* gallium phosphide (GaP) [F-43m, cubic], Sb_Ga at the (110) APB, boundary with a lateral offset from the ideal structure, 0 charge state, energy at its bulk site set to zero: PBEsol on rescaled r2SCAN geometries (VASP) (remark: not checked against measurements; the reference site may not be converged) site energy at 0.9 Å from the fault center with 3 P and 1 Ga neighbors -0.701 eV, segregation energy at a site with 4 phosphorus neighbours, 2.9 Å from the fault centre -0.446 eV
* free pair of neutral tungsten atoms, b = 0 trajectory on the lowest electronic state found, as a function of relative translational energy: scalar-relativistic Hartree-Fock (remark: not checked against measurements; lacks spin-orbit coupling, which matters here) minimum internuclear distance at a collision energy of 3 eV 1.949 angstrom, minimum internuclear distance at a collision energy of 10 eV 1.667 angstrom, minimum internuclear distance at a collision energy of 30 eV 1.437 angstrom, minimum internuclear distance at a collision energy of 100 eV 1.196 angstrom
* GaN (wurtzite), Ca content 8.33% and Ti content 8.33% of cation sites, (0001) film, +2% epitaxial strain, one Ga<sub>40</sub>Ca<sub>4</sub>Ti<sub>4</sub>N<sub>48</sub> SQS supercell, single-domain state: DFT (r2SCAN) (remark: not checked against measurements) elastic constant C<sub>11</sub> 275 GPa, elastic constant C<sub>12</sub> 106 GPa, elastic constant C<sub>13</sub> 95 GPa, elastic constant C<sub>33</sub> 272 GPa, elastic constant C<sub>44</sub> 86 GPa
* wurtzite AlN doped with 33.3% Y on the cation sites, (0001) film, 0% epitaxial strain, one Al<sub>32</sub>Y<sub>16</sub>N<sub>48</sub> SQS supercell, single-domain state: DFT (LDA) (remark: the same calculation in r2SCAN+rVV10 missed its lab check) d33,f (clamped film, out-of-plane) 10.62 pm/V